Relaxed structures from a DFT study of Si at the Σ7 (111) twist grain boundary in fcc Cu

They can include metastable forms and reference structures, such as a clean host or a free molecule. Learned potentials proposed many of the starting structures, and made any amorphous part.

A periodic cell (Cu272Si), relaxed in r2SCAN with the first 42 atoms held:
273
Lattice="10.0342 5.7932 0 -10.0342 5.7932 0 0.9193 1.8469 27.0566" pbc="T T T"
Cu -2.649 2.04 0.041
Cu -4.966 2.892 0.038
Cu 1.723 2.892 0.038
Cu -0.711 3.716 0.015
Cu 5.978 3.716 0.015
Cu -7.898 6.226 0.034
Cu -1.209 6.226 0.034
Cu 5.481 6.226 0.034
Cu -5.994 7.833 0.041
Cu 0.696 7.833 0.041
Cu -1.621 8.685 0.038
Cu 2.634 9.509 0.015
Cu -0.296 1.278 0.087
Cu -3.052 4.601 0.088
Cu 3.637 4.601 0.088
Cu -5.489 5.315 0.107
Cu 1.201 5.315 0.107
Cu 7.89 5.315 0.107
Cu -3.64 7.071 0.087
Cu 3.049 7.071 0.087
Cu 0.293 10.394 0.088
Cu 1.228 2.668 24.914
Cu -2.705 5.989 24.91
Cu 3.984 5.988 24.91
Cu -4.551 7.746 24.891
Cu 2.138 7.746 24.891
Cu 8.828 7.746 24.891
Cu -2.117 8.461 24.914
Cu 4.572 8.461 24.914
Cu 0.64 11.782 24.91
Cu 3.565 3.552 24.982
Cu -0.69 4.374 24.962
Cu -5.063 5.232 24.956
Cu 1.626 5.232 24.956
Cu -6.964 6.836 24.963
Cu -0.274 6.836 24.963
Cu 6.415 6.836 24.963
Cu 0.22 9.345 24.982
Cu 6.91 9.345 24.982
Cu -4.034 10.167 24.962
Cu 2.655 10.167 24.962
Cu -1.718 11.024 24.956
Cu 2.634 1.786 2.12
Cu 0.251 2.631 2.112
Cu -2.138 3.434 2.109
Cu 4.552 3.434 2.109
Cu -4.521 4.265 2.135
Cu 2.169 4.264 2.135
Cu -6.939 5.097 2.116
Cu -0.249 5.096 2.116
Cu 6.44 5.096 2.116
Cu -9.314 5.941 2.13
Cu -2.625 5.942 2.131
Cu 4.065 5.941 2.131
Cu -5.021 6.749 2.133
Cu 1.669 6.749 2.134
Cu 8.358 6.749 2.134
Cu -0.711 7.579 2.12
Cu 5.979 7.579 2.121
Cu -3.093 8.424 2.112
Cu 3.597 8.424 2.112
Cu 1.207 9.227 2.109
Cu -1.175 10.058 2.135
Cu 1.201 1.513 4.184
Cu -1.186 2.336 4.182
Cu -3.573 3.161 4.186
Cu 3.117 3.16 4.186
Cu -5.967 3.994 4.184
Cu 0.723 3.994 4.185
Cu -1.67 4.818 4.181
Cu 5.02 4.818 4.181
Cu -4.055 5.648 4.191
Cu 2.635 5.647 4.191
Cu 9.325 5.646 4.192
Cu -6.448 6.472 4.186
Cu 0.242 6.472 4.186
Cu 6.932 6.471 4.187
Cu -2.144 7.307 4.184
Cu 4.546 7.306 4.185
Cu -4.53 8.13 4.182
Cu 2.159 8.13 4.182
Cu -0.228 8.953 4.186
Cu -2.622 9.787 4.184
Cu 1.675 10.61 4.181
Cu -0.233 1.23 6.248
Cu 1.678 2.884 6.248
Cu -0.714 3.714 6.246
Cu -3.102 4.539 6.249
Cu 3.589 4.539 6.249
Cu 1.201 5.369 6.25
Cu -7.88 6.195 6.246
Cu -1.191 6.196 6.246
Cu 5.499 6.196 6.246
Cu -3.579 7.025 6.249
Cu 3.112 7.025 6.249
Cu -5.966 7.849 6.25
Cu 7.412 7.849 6.25
Cu -1.668 8.678 6.248
Cu 5.022 8.678 6.248
Cu -4.058 9.507 6.246
Cu 2.632 9.507 6.247
Cu 0.244 10.331 6.25
Cu -5.489 5.368 6.251
Cu 7.89 5.367 6.25
Cu 0.723 7.85 6.25
Cu 0.238 2.61 8.308
Cu -2.15 3.433 8.314
Cu 4.54 3.433 8.315
Cu -4.536 4.257 8.313
Cu 2.154 4.256 8.31
Cu -6.922 5.091 8.312
Cu -0.231 5.092 8.307
Cu 6.458 5.091 8.31
Cu -2.626 5.917 8.306
Cu 4.066 5.917 8.306
Cu -5.011 6.745 8.317
Cu 1.681 6.747 8.316
Cu 8.369 6.745 8.315
Cu -7.401 7.568 8.313
Cu -0.712 7.569 8.312
Cu 5.977 7.57 8.313
Cu -3.108 8.403 8.31
Cu 3.583 8.403 8.312
Cu 1.197 9.226 8.316
Cu -1.191 10.048 8.312
Cu 0.72 11.707 8.306
Cu 1.182 1.508 10.356
Cu -1.199 2.338 10.386
Cu -3.588 3.141 10.388
Cu 3.102 3.138 10.384
Cu 0.72 3.986 10.375
Cu -1.656 4.817 10.358
Cu 5.03 4.813 10.363
Cu -4.058 5.621 10.371
Cu 2.635 5.618 10.361
Cu -6.43 6.465 10.386
Cu 0.262 6.468 10.379
Cu 6.948 6.468 10.379
Cu -2.158 7.3 10.361
Cu 4.531 7.3 10.363
Cu -4.543 8.128 10.386
Cu 2.15 8.131 10.393
Cu -0.241 8.933 10.385
Cu -2.625 9.778 10.376
Cu 4.065 9.779 10.38
Cu 1.687 10.605 10.367
Cu -0.711 11.414 10.366
Cu -3.025 4.504 12.403
Cu 3.651 4.489 12.411
Cu 5.504 6.249 12.389
Cu -7.898 6.256 12.379
Cu -1.185 6.251 12.388
Cu 3.066 6.945 12.402
Cu -3.629 6.965 12.407
Cu 9.746 6.962 12.407
Cu 0.302 10.282 12.412
Cu 1.627 2.879 12.458
Cu -0.686 3.729 12.456
Cu -5.479 5.336 12.481
Cu 1.219 5.336 12.464
Cu 7.907 5.336 12.461
Cu -5.974 7.849 12.481
Cu 0.722 7.846 12.481
Cu 7.409 7.852 12.481
Cu -1.717 8.672 12.456
Cu 4.979 8.674 12.463
Cu -4.033 9.522 12.454
Cu 2.658 9.52 12.47
Cu 0.282 1.633 14.641
Cu 2.637 2.396 14.6
Cu -1.74 3.244 14.59
Cu 0.692 4.073 14.572
Cu -3.677 4.942 14.632
Cu 3.031 4.966 14.633
Cu -5.498 6.578 14.599
Cu 1.181 6.58 14.592
Cu 7.871 6.58 14.588
Cu -3.071 7.429 14.644
Cu 3.612 7.456 14.638
Cu -0.711 8.189 14.596
Cu 5.972 8.181 14.606
Cu -5.083 9.039 14.589
Cu 1.601 9.048 14.597
Cu -2.652 9.867 14.567
Si 4.04 9.864 14.557
Cu -0.312 10.756 14.635
Cu -1.239 5.667 14.66
Cu 5.454 5.672 14.662
Cu 2.139 11.453 14.654
Cu -0.266 2.993 16.667
Cu 2.12 3.803 16.665
Cu -2.189 4.624 16.69
Cu 4.498 4.626 16.691
Cu -6.454 5.458 16.666
Cu 0.226 5.458 16.672
Cu 6.921 5.461 16.669
Cu -4.068 6.315 16.697
Cu 2.605 6.307 16.684
Cu 9.297 6.308 16.683
Cu -8.371 7.113 16.688
Cu -1.685 7.113 16.689
Cu 5.003 7.098 16.703
Cu -5.994 7.945 16.679
Cu 0.692 7.942 16.68
Cu 7.385 7.942 16.679
Cu -3.615 8.793 16.666
Cu 3.076 8.795 16.661
Cu -1.226 9.591 16.661
Cu 5.46 9.59 16.659
Cu 1.144 10.428 16.701
Cu 1.17 2.709 18.739
Cu -3.136 3.531 18.743
Cu 3.554 3.533 18.747
Cu -0.74 4.363 18.742
Cu 5.949 4.365 18.742
Cu -5.036 5.189 18.741
Cu 1.652 5.191 18.741
Cu -6.947 6.842 18.742
Cu -0.26 6.841 18.747
Cu 6.43 6.843 18.749
Cu -4.562 7.68 18.746
Cu 2.128 7.681 18.738
Cu 8.818 7.678 18.742
Cu -2.176 8.502 18.738
Cu 4.513 8.503 18.74
Cu 0.211 9.325 18.749
Cu 2.607 10.159 18.742
Cu -1.69 10.984 18.739
Cu -2.648 6.016 18.753
Cu 4.035 6.016 18.754
Cu 0.695 11.814 18.752
Cu -1.698 3.26 20.809
Cu 0.698 4.093 20.806
Cu -3.605 4.915 20.814
Cu 3.083 4.915 20.816
Cu -1.217 5.739 20.813
Cu 5.471 5.74 20.812
Cu -5.52 6.574 20.808
Cu 1.169 6.576 20.806
Cu 7.859 6.575 20.808
Cu -3.129 7.4 20.804
Cu 3.559 7.401 20.805
Cu 10.25 7.402 20.806
Cu -7.433 8.227 20.811
Cu -0.744 8.228 20.812
Cu 5.944 8.228 20.813
Cu -5.042 9.054 20.812
Cu 1.649 9.054 20.811
Cu -2.647 9.887 20.806
Cu 4.043 9.887 20.812
Cu -0.259 10.71 20.814
Cu 2.128 11.534 20.812
Cu -0.247 2.998 22.861
Cu 2.135 3.826 22.887
Cu -2.164 4.63 22.885
Cu 4.525 4.63 22.886
Cu 0.218 5.476 22.875
Cu 6.906 5.476 22.876
Cu -4.091 6.305 22.863
Cu 2.597 6.305 22.863
Cu -8.386 7.114 22.867
Cu -1.696 7.114 22.867
Cu 4.992 7.113 22.868
Cu -6.009 7.958 22.881
Cu 0.68 7.958 22.88
Cu 7.369 7.958 22.881
Cu -3.591 8.791 22.861
Cu 3.098 8.79 22.863
Cu -1.209 9.62 22.887
Cu 5.481 9.62 22.889
Cu 1.18 10.424 22.886
Cu 3.562 11.269 22.878
Cu -0.747 12.098 22.863

A periodic cell (Cu272Si), relaxed in r2SCAN with the first 42 atoms held:
273
Lattice="10.0342 5.7932 0 -10.0342 5.7932 0 0.9193 1.8469 27.0566" pbc="T T T"
Cu -2.649 2.04 0.041
Cu -4.966 2.892 0.038
Cu 1.723 2.892 0.038
Cu -0.711 3.716 0.015
Cu 5.978 3.716 0.015
Cu -7.898 6.226 0.034
Cu -1.209 6.226 0.034
Cu 5.481 6.226 0.034
Cu -5.994 7.833 0.041
Cu 0.696 7.833 0.041
Cu -1.621 8.685 0.038
Cu 2.634 9.509 0.015
Cu -0.296 1.278 0.087
Cu -3.052 4.601 0.088
Cu 3.637 4.601 0.088
Cu -5.489 5.315 0.107
Cu 1.201 5.315 0.107
Cu 7.89 5.315 0.107
Cu -3.64 7.071 0.087
Cu 3.049 7.071 0.087
Cu 0.293 10.394 0.088
Cu 1.228 2.668 24.914
Cu -2.705 5.989 24.91
Cu 3.984 5.988 24.91
Cu -4.551 7.746 24.891
Cu 2.138 7.746 24.891
Cu 8.828 7.746 24.891
Cu -2.117 8.461 24.914
Cu 4.572 8.461 24.914
Cu 0.64 11.782 24.91
Cu 3.565 3.552 24.982
Cu -0.69 4.374 24.962
Cu -5.063 5.232 24.956
Cu 1.626 5.232 24.956
Cu -6.964 6.836 24.963
Cu -0.274 6.836 24.963
Cu 6.415 6.836 24.963
Cu 0.22 9.345 24.982
Cu 6.91 9.345 24.982
Cu -4.034 10.167 24.962
Cu 2.655 10.167 24.962
Cu -1.718 11.024 24.956
Cu 2.634 1.786 2.121
Cu 0.251 2.632 2.112
Cu -2.138 3.435 2.11
Cu 4.552 3.435 2.11
Cu -4.521 4.265 2.136
Cu 2.169 4.265 2.135
Cu -6.939 5.097 2.116
Cu -0.249 5.097 2.115
Cu 6.441 5.097 2.117
Cu -9.315 5.942 2.131
Cu -2.625 5.942 2.131
Cu 4.065 5.942 2.131
Cu -5.021 6.75 2.134
Cu 1.669 6.75 2.134
Cu 8.358 6.75 2.135
Cu -0.711 7.579 2.12
Cu 5.978 7.579 2.121
Cu -3.093 8.424 2.112
Cu 3.596 8.425 2.111
Cu 1.207 9.228 2.109
Cu -1.176 10.059 2.135
Cu 1.201 1.515 4.184
Cu -1.186 2.339 4.183
Cu -3.573 3.161 4.187
Cu 3.117 3.162 4.186
Cu -5.967 3.996 4.185
Cu 0.723 3.996 4.185
Cu -1.669 4.819 4.182
Cu 5.02 4.819 4.182
Cu -4.055 5.649 4.192
Cu 2.635 5.648 4.192
Cu 9.324 5.648 4.192
Cu -6.448 6.473 4.187
Cu 0.242 6.473 4.185
Cu 6.933 6.473 4.188
Cu -2.144 7.308 4.185
Cu 4.545 7.308 4.185
Cu -4.53 8.131 4.183
Cu 2.159 8.132 4.181
Cu -0.228 8.955 4.184
Cu -2.622 9.788 4.185
Cu 1.675 10.613 4.181
Cu -0.234 1.234 6.247
Cu 1.677 2.886 6.248
Cu -0.712 3.717 6.249
Cu -3.101 4.539 6.248
Cu 3.589 4.54 6.249
Cu -7.88 6.198 6.246
Cu -1.189 6.197 6.247
Cu 5.501 6.197 6.245
Cu -3.578 7.026 6.249
Cu 3.111 7.027 6.248
Cu 0.723 7.851 6.246
Cu -1.666 8.679 6.248
Cu -4.058 9.509 6.247
Cu 2.631 9.509 6.247
Cu 0.243 10.333 6.249
Cu -5.488 5.37 6.251
Cu 1.2 5.371 6.251
Cu 7.891 5.368 6.253
Cu -5.967 7.851 6.252
Cu 7.413 7.851 6.252
Cu 5.021 8.68 6.25
Cu 0.238 2.612 8.311
Cu -2.146 3.437 8.316
Cu 4.541 3.437 8.318
Cu -4.533 4.259 8.313
Cu 2.155 4.258 8.31
Cu -6.92 5.096 8.308
Cu -0.229 5.097 8.315
Cu 6.458 5.096 8.31
Cu -2.623 5.916 8.303
Cu 4.068 5.921 8.303
Cu -5.009 6.748 8.318
Cu 1.68 6.75 8.317
Cu 8.369 6.748 8.316
Cu -7.402 7.572 8.315
Cu -0.711 7.571 8.313
Cu 5.977 7.574 8.314
Cu -3.107 8.406 8.309
Cu 3.581 8.407 8.315
Cu 1.195 9.229 8.316
Cu -1.189 10.05 8.317
Cu 0.718 11.714 8.303
Cu 1.182 1.512 10.363
Cu -1.198 2.336 10.389
Cu -3.583 3.146 10.387
Cu 3.102 3.142 10.39
Cu 0.72 3.987 10.375
Cu -1.656 4.819 10.368
Cu 5.033 4.82 10.366
Cu -4.056 5.623 10.369
Cu 2.647 5.616 10.356
Cu -6.429 6.472 10.386
Cu 0.262 6.475 10.388
Cu 6.943 6.475 10.383
Cu -2.174 7.296 10.352
Cu 4.527 7.306 10.365
Cu -4.545 8.135 10.392
Cu 2.141 8.135 10.395
Cu -0.242 8.932 10.392
Cu -2.627 9.783 10.375
Cu 4.065 9.784 10.375
Cu 1.686 10.628 10.353
Cu -0.713 11.417 10.368
Cu -3.032 4.503 12.415
Cu 3.652 4.502 12.413
Cu -7.888 6.254 12.392
Cu -1.171 6.266 12.398
Cu 5.487 6.26 12.394
Cu -3.629 6.961 12.409
Cu 3.041 6.98 12.416
Cu 9.75 6.955 12.412
Cu -1.72 8.671 12.45
Cu 2.649 9.531 12.448
Cu 0.299 10.267 12.418
Cu 1.629 2.887 12.46
Cu -0.687 3.731 12.455
Cu -5.478 5.34 12.465
Cu 1.22 5.342 12.455
Cu 7.899 5.34 12.462
Cu -5.973 7.851 12.486
Si 0.717 7.855 12.492
Cu 7.407 7.853 12.481
Cu 4.973 8.681 12.458
Cu -4.034 9.522 12.458
Cu 0.273 1.639 14.646
Cu 2.632 2.386 14.6
Cu -1.742 3.245 14.59
Cu 0.69 4.07 14.571
Cu -3.665 4.949 14.64
Cu 3.027 4.947 14.639
Cu -5.502 6.578 14.592
Cu 1.182 6.58 14.571
Cu 7.876 6.579 14.59
Cu -3.074 7.431 14.645
Cu -0.711 8.185 14.587
Cu 5.978 8.18 14.598
Cu -5.086 9.039 14.592
Cu 1.61 9.036 14.583
Cu -2.647 9.865 14.57
Cu 4.039 9.86 14.57
Cu -0.31 10.763 14.645
Cu -1.245 5.66 14.671
Cu 5.465 5.663 14.663
Cu 3.633 7.416 14.656
Cu 2.121 11.46 14.662
Cu -0.269 2.994 16.67
Cu 2.12 3.796 16.667
Cu -2.19 4.622 16.698
Cu 4.503 4.623 16.692
Cu -6.458 5.457 16.673
Cu 0.232 5.46 16.666
Cu 6.924 5.457 16.674
Cu -4.081 6.301 16.685
Cu 2.605 6.302 16.681
Cu 9.299 6.304 16.691
Cu -8.375 7.111 16.691
Cu -1.684 7.112 16.688
Cu 5.007 7.107 16.696
Cu -5.994 7.94 16.677
Cu 0.696 7.939 16.674
Cu 7.386 7.939 16.679
Cu -3.612 8.785 16.669
Cu 3.075 8.784 16.666
Cu -1.22 9.587 16.661
Cu 5.465 9.585 16.667
Cu 1.159 10.416 16.689
Cu 1.17 2.706 18.74
Cu -3.132 3.528 18.749
Cu 3.557 3.528 18.746
Cu -0.737 4.363 18.742
Cu 5.952 4.362 18.743
Cu -5.034 5.187 18.74
Cu 1.654 5.188 18.74
Cu -2.649 6.016 18.748
Cu 4.039 6.014 18.748
Cu -6.947 6.84 18.746
Cu -0.257 6.841 18.745
Cu 6.432 6.84 18.749
Cu -4.561 7.675 18.742
Cu 2.129 7.675 18.742
Cu 8.818 7.676 18.745
Cu -2.172 8.5 18.739
Cu 4.514 8.498 18.74
Cu 0.214 9.321 18.746
Cu 2.607 10.154 18.742
Cu -1.689 10.98 18.741
Cu 0.697 11.807 18.749
Cu -1.695 3.259 20.811
Cu 0.698 4.091 20.806
Cu -3.604 4.914 20.813
Cu 3.085 4.914 20.813
Cu -1.217 5.739 20.811
Cu 5.472 5.738 20.811
Cu -5.52 6.573 20.807
Cu 1.17 6.573 20.808
Cu 7.86 6.573 20.809
Cu -3.128 7.399 20.803
Cu 3.561 7.398 20.804
Cu 10.25 7.398 20.804
Cu -7.433 8.226 20.812
Cu -0.743 8.226 20.813
Cu 5.945 8.226 20.813
Cu -5.041 9.051 20.811
Cu 1.649 9.051 20.811
Cu -2.646 9.884 20.807
Cu 4.043 9.884 20.807
Cu -0.259 10.707 20.814
Cu 2.128 11.531 20.811
Cu -0.246 2.996 22.861
Cu 2.135 3.826 22.887
Cu -2.164 4.629 22.886
Cu 4.525 4.629 22.885
Cu 0.217 5.474 22.876
Cu 6.907 5.474 22.876
Cu -4.091 6.304 22.862
Cu 2.598 6.304 22.863
Cu -8.386 7.113 22.867
Cu -1.696 7.113 22.867
Cu 4.993 7.112 22.868
Cu -6.01 7.957 22.881
Cu 0.68 7.956 22.881
Cu 7.37 7.957 22.88
Cu -3.591 8.789 22.861
Cu 3.099 8.789 22.861
Cu -1.209 9.619 22.888
Cu 5.48 9.619 22.887
Cu 1.181 10.422 22.886
Cu 3.562 11.267 22.876
Cu -0.746 12.097 22.863

A periodic cell (Cu272Si), relaxed in r2SCAN with the first 42 atoms held:
273
Lattice="10.0342 5.7932 0 -10.0342 5.7932 0 0.9193 1.8469 27.0566" pbc="T T T"
Cu -2.649 2.04 0.041
Cu -4.966 2.892 0.038
Cu 1.723 2.892 0.038
Cu -0.711 3.716 0.015
Cu 5.978 3.716 0.015
Cu -7.898 6.226 0.034
Cu -1.209 6.226 0.034
Cu 5.481 6.226 0.034
Cu -5.994 7.833 0.041
Cu 0.696 7.833 0.041
Cu -1.621 8.685 0.038
Cu 2.634 9.509 0.015
Cu -0.296 1.278 0.087
Cu -3.052 4.601 0.088
Cu 3.637 4.601 0.088
Cu -5.489 5.315 0.107
Cu 1.201 5.315 0.107
Cu 7.89 5.315 0.107
Cu -3.64 7.071 0.087
Cu 3.049 7.071 0.087
Cu 0.293 10.394 0.088
Cu 1.228 2.668 24.914
Cu -2.705 5.989 24.91
Cu 3.984 5.988 24.91
Cu -4.551 7.746 24.891
Cu 2.138 7.746 24.891
Cu 8.828 7.746 24.891
Cu -2.117 8.461 24.914
Cu 4.572 8.461 24.914
Cu 0.64 11.782 24.91
Cu 3.565 3.552 24.982
Cu -0.69 4.374 24.962
Cu -5.063 5.232 24.956
Cu 1.626 5.232 24.956
Cu -6.964 6.836 24.963
Cu -0.274 6.836 24.963
Cu 6.415 6.836 24.963
Cu 0.22 9.345 24.982
Cu 6.91 9.345 24.982
Cu -4.034 10.167 24.962
Cu 2.655 10.167 24.962
Cu -1.718 11.024 24.956
Cu 2.633 1.784 2.12
Cu 0.251 2.628 2.113
Cu -2.138 3.432 2.109
Cu 4.551 3.432 2.109
Cu -4.521 4.262 2.135
Cu 2.168 4.262 2.136
Cu -6.939 5.094 2.116
Cu -0.25 5.094 2.116
Cu 6.44 5.094 2.116
Cu -9.315 5.939 2.131
Cu -2.625 5.939 2.131
Cu 4.064 5.939 2.131
Cu -5.021 6.747 2.134
Cu 1.668 6.747 2.134
Cu 8.358 6.747 2.134
Cu -0.712 7.577 2.121
Cu 5.978 7.576 2.12
Cu -3.094 8.422 2.112
Cu 3.596 8.421 2.112
Cu 1.207 9.225 2.109
Cu -1.176 10.055 2.135
Cu 1.2 1.508 4.185
Cu -1.186 2.332 4.182
Cu -3.573 3.156 4.185
Cu 3.116 3.156 4.186
Cu -5.967 3.99 4.183
Cu 0.723 3.989 4.185
Cu -1.67 4.813 4.182
Cu 5.019 4.813 4.181
Cu -4.055 5.643 4.19
Cu 2.634 5.643 4.192
Cu 9.323 5.642 4.192
Cu -6.449 6.468 4.185
Cu 0.241 6.467 4.187
Cu 6.931 6.467 4.186
Cu -2.145 7.303 4.185
Cu 4.545 7.303 4.185
Cu -4.531 8.126 4.182
Cu 2.159 8.126 4.183
Cu -0.229 8.95 4.186
Cu -2.623 9.783 4.185
Cu 1.675 10.606 4.182
Cu -0.234 1.225 6.248
Cu 1.678 2.877 6.25
Cu -0.712 3.706 6.246
Cu -3.102 4.532 6.249
Cu 3.587 4.532 6.248
Cu -5.49 5.361 6.248
Cu 1.2 5.361 6.25
Cu -7.88 6.188 6.246
Cu -1.192 6.188 6.248
Cu 5.498 6.188 6.244
Cu -3.579 7.018 6.249
Cu 0.722 7.843 6.249
Cu 7.412 7.843 6.249
Cu -1.667 8.672 6.248
Cu 5.021 8.672 6.248
Cu -4.059 9.5 6.247
Cu 2.632 9.501 6.247
Cu 0.242 10.325 6.249
Cu 7.889 5.361 6.252
Cu 3.111 7.019 6.25
Cu -5.967 7.842 6.25
Cu 0.24 2.602 8.312
Cu -2.147 3.425 8.312
Cu 4.538 3.426 8.313
Cu -4.536 4.249 8.313
Cu 2.153 4.25 8.312
Cu -6.921 5.083 8.31
Cu -0.232 5.084 8.309
Cu 6.456 5.082 8.312
Cu -2.627 5.908 8.311
Cu 4.064 5.907 8.306
Cu -5.011 6.737 8.318
Cu 1.679 6.737 8.314
Cu 8.368 6.738 8.316
Cu -7.401 7.559 8.317
Cu -0.713 7.561 8.314
Cu 5.975 7.558 8.308
Cu -3.105 8.395 8.31
Cu 3.583 8.397 8.314
Cu 1.195 9.217 8.312
Cu -1.19 10.041 8.314
Cu 0.718 11.703 8.304
Cu 1.187 1.496 10.366
Cu -1.192 2.324 10.392
Cu -3.575 3.115 10.373
Cu 3.099 3.134 10.384
Cu 0.718 3.979 10.378
Cu -1.66 4.803 10.363
Cu 5.027 4.809 10.366
Cu -4.06 5.607 10.376
Cu 2.632 5.613 10.367
Cu -6.432 6.455 10.387
Cu 0.257 6.458 10.381
Cu 6.946 6.454 10.382
Cu -2.166 7.287 10.366
Cu 4.527 7.291 10.361
Cu -4.539 8.135 10.379
Cu 2.144 8.118 10.386
Cu -0.249 8.92 10.387
Cu -2.624 9.77 10.38
Cu 4.064 9.773 10.38
Cu 1.665 10.594 10.354
Cu -0.715 11.407 10.369
Cu -3.05 4.478 12.414
Cu 3.644 4.483 12.414
Cu -7.872 6.221 12.395
Cu -1.197 6.234 12.388
Cu 5.497 6.252 12.391
Cu -3.657 6.932 12.422
Cu 9.762 6.937 12.415
Cu 3.064 6.956 12.409
Cu 2.662 9.519 12.449
Cu 0.295 10.262 12.414
Cu 1.62 2.864 12.461
Cu -0.691 3.719 12.457
Si -5.479 5.327 12.451
Cu 1.217 5.331 12.465
Cu 7.904 5.327 12.465
Cu -5.984 7.842 12.475
Cu 0.717 7.838 12.48
Cu 7.418 7.838 12.482
Cu -1.736 8.649 12.462
Cu 4.981 8.681 12.456
Cu -4.04 9.515 12.456
Cu 4.044 9.888 14.545
Cu 0.268 1.657 14.645
Cu 2.633 2.412 14.607
Cu -1.743 3.257 14.591
Cu 0.694 4.085 14.574
Cu 3.034 4.968 14.638
Cu -5.497 6.572 14.554
Cu 1.189 6.588 14.591
Cu 7.878 6.582 14.592
Cu 3.615 7.444 14.644
Cu -3.062 7.45 14.646
Cu -0.707 8.198 14.598
Cu 5.98 8.18 14.6
Cu -5.083 9.047 14.59
Cu 1.602 9.057 14.587
Cu -2.65 9.876 14.571
Cu -0.311 10.763 14.635
Cu -3.633 4.959 14.655
Cu -1.222 5.685 14.669
Cu 5.461 5.677 14.666
Cu 2.097 11.49 14.688
Cu -0.267 3.005 16.671
Cu 2.123 3.81 16.67
Cu -2.183 4.635 16.698
Cu 4.503 4.635 16.692
Cu -6.454 5.47 16.667
Cu 0.235 5.47 16.676
Cu 6.92 5.469 16.673
Cu -4.082 6.314 16.681
Cu 2.611 6.313 16.687
Cu 9.3 6.312 16.686
Cu -8.376 7.126 16.698
Cu -1.685 7.121 16.693
Cu 5.003 7.122 16.692
Cu -5.991 7.945 16.668
Cu 0.696 7.95 16.677
Cu 7.386 7.949 16.679
Cu -3.613 8.798 16.67
Cu 3.078 8.803 16.658
Cu -1.223 9.6 16.663
Cu 5.464 9.599 16.66
Cu 1.157 10.426 16.698
Cu 1.172 2.716 18.743
Cu -3.132 3.537 18.746
Cu 3.559 3.536 18.744
Cu -0.736 4.371 18.745
Cu 5.952 4.37 18.744
Cu -5.032 5.196 18.741
Cu 1.657 5.198 18.744
Cu -2.649 6.023 18.75
Cu 4.041 6.023 18.75
Cu -6.944 6.848 18.745
Cu -0.257 6.849 18.747
Cu 6.431 6.849 18.746
Cu -4.56 7.682 18.74
Cu 2.131 7.685 18.738
Cu 8.82 7.684 18.744
Cu -2.173 8.508 18.739
Cu 4.515 8.509 18.738
Cu 0.213 9.33 18.748
Cu 2.61 10.165 18.741
Cu -1.689 10.989 18.741
Cu 0.697 11.817 18.752
Cu -1.695 3.264 20.811
Cu 0.7 4.098 20.809
Cu -3.602 4.919 20.814
Cu 3.087 4.92 20.813
Cu -1.216 5.744 20.812
Cu 5.473 5.744 20.812
Cu -5.518 6.578 20.808
Cu 1.171 6.58 20.807
Cu 7.859 6.579 20.807
Cu -3.128 7.404 20.804
Cu 3.561 7.404 20.802
Cu 10.251 7.404 20.806
Cu -7.431 8.232 20.813
Cu -0.743 8.232 20.813
Cu 5.946 8.231 20.812
Cu -5.04 9.056 20.81
Cu 1.65 9.058 20.809
Cu -2.646 9.89 20.807
Cu 4.044 9.89 20.807
Cu -0.258 10.713 20.814
Cu 2.129 11.537 20.812
Cu -0.246 2.999 22.862
Cu 2.136 3.829 22.888
Cu -2.163 4.632 22.886
Cu 4.526 4.632 22.885
Cu 0.218 5.478 22.876
Cu 6.907 5.478 22.876
Cu -4.091 6.306 22.863
Cu 2.599 6.307 22.862
Cu -8.385 7.115 22.868
Cu -1.696 7.116 22.867
Cu 4.993 7.116 22.867
Cu -6.009 7.959 22.881
Cu 0.681 7.96 22.88
Cu 7.37 7.96 22.881
Cu -3.591 8.792 22.861
Cu 3.099 8.792 22.861
Cu -1.209 9.622 22.887
Cu 5.481 9.622 22.888
Cu 1.181 10.425 22.885
Cu 3.563 11.27 22.876
Cu -0.747 12.1 22.863
